First-principles data

DFT-r2SCAN run on amorphous InGaZnO4, In atom (with a share of the trapped electrons; neighbours O at 2.20, 2.25, 2.41 and 2.44 Å; nearest metal Zn at 2.67 Å; 2.06 Å from the defect) at an O vacancy holding one H (charge -1; as H on metal; the missing O was bonded to 2 In, 1 Ga and 1 Zn; nearest metals In at 2.1 Å, Ga at 2.1 Å, Zn at 2.2 Å, In at 2.3 Å and Zn at 3.3 Å) (remark: not checked against measurements; a learned potential made the glass; it may ionize in a larger cell; metals trap two of the electrons, and in HSE06 such forms are almost never as stable as charge +1; without the cell's charged background, about 0.2 eV higher per unit of positive charge; with the core hole its sign may differ) finished: initial-state In 1s binding-energy shift (relative to its element's mean in the defect-free film) = 0.09 eV, initial-state In 1s binding-energy shift (relative to the same atom without the defect) = -0.29 eV
DFT-r2SCAN run on amorphous indium gallium oxide with an atomic In:Ga ratio of 3:1, In atom (neighbours O at 2.12, 2.12, 2.14, 2.16, 2.29 and 2.36 Å; nearest metal Ga at 3.05 Å; 3.98 Å from the defect) at an O vacancy (charge +2; the missing O was bonded to 2 In and 2 Ga; nearest metals In at 2.2 Å, Ga at 2.4 Å, In at 2.5 Å, Ga at 2.6 Å and Ga at 3.4 Å) (remark: not checked against measurements; a learned potential made the glass; includes a lasting rearrangement of the glass; without the cell's charged background, about 0.2 eV higher per unit of positive charge; with the core hole its sign may differ) finished: initial-state In 1s binding-energy shift (relative to its element's mean in the defect-free film) = -0.10 eV, initial-state In 1s binding-energy shift (relative to the same atom without the defect) = 0.44 eV